With r²SCAN+rVV10, we obtain for V2TaTe6 (C2/m, No. 12) an elastic constant (C46) of 2.8 GPa.

Calculations on C14H15ClO2 (P2_1, No. 4) with r²SCAN+rVV10 yield a volume of 9.1 Å³/atom.

With r²SCAN+rVV10 shifted to the HSE06 gap, we obtain for C14H12Cl2Te2 (C2/c, No. 15) an onset of direct absorption at 1 per μm of 3.23 eV, a calculated onset above band gap of 0.32 eV, an onset of direct absorption at 10 per μm of 4.03 eV, a direct absorption at 589 nm of 0.00 per μm and an efficiency of an ideal solar cell 0.5 μm thick by direct absorption of 3.1 %.

Calculations on CmHI2 (R3m, No. 160) with r²SCAN+rVV10 yield a hole mass (in the ab plane) of 1.4 m_e and a hole mass (along c) of 1.0 m_e.

Calculations on VK2Br6 (C2/m, No. 12) with r²SCAN+U+rVV10 yield an electron mass (at 8° from c) of 0.60 m_e, an electron mass (at 8° from the normal to the bc plane) of 2.3 m_e and an electron mass (along b) of 13 m_e.

With r²SCAN+rVV10, we obtain for GaCsS2-mC16 an electron mass (at 5° from the normal to the ab plane) of 0.45 m_e, an electron mass (at 5° from a) of 0.77 m_e and an electron mass (along b) of 6.5 m_e.

Calculations on Pt5Pd2Mn (I4/mmm, No. 139) with DFT-r2SCAN yield an interband ε2 (0.5 eV) of 133, an interband ε2 (0.75 eV) of 70, an interband ε2 (1 eV) of 53, an interband ε2 (1.25 eV) of 48, an interband ε2 (1.5 eV) of 37 and an interband ε2 (2 eV) of 27.

Calculations on BaNi2N4 (Cmmm) with DFT-r2SCAN yield a colour CIELAB (L*) of 69, a colour CIELAB (a*) of -1, a colour CIELAB (b*) of 8 and a colour CIELAB (C*) of 8.

With DFT-r2SCAN, we obtain for Sn4GaIn7 (C2/m, No. 12) a field gradient Vzz (Ga) of 3.36 ×10²¹ V/m², a field gradient's asymmetry (Ga) of 0.82, a quadrupole coupling size (Ga) of 13.9 MHz and a highest NQR line (Ga) of 7.69 MHz.

Calculations on RhCu5Zn2 (Pbam) with DFT-r2SCAN yield a reflectance (450 nm) of 62 %, a reflectance (550 nm) of 65 %, a reflectance (633 nm) of 63 % and a reflectance (650 nm) of 63 %.

With DFT-r2SCAN, we obtain for AlRh4Mg2Si (P4/mmm, No. 123) an elastic constant (C11) of 323 GPa, an elastic constant (C12) of 126 GPa, an elastic constant (C13) of 112 GPa, an elastic constant (C33) of 332 GPa, an elastic constant (C44) of 95.9 GPa and an elastic constant (C66) of 113 GPa.

With DFT-r2SCAN, we obtain for TiZrB4 (P6/mmm, No. 191) a calculated band gap of 0.00 eV.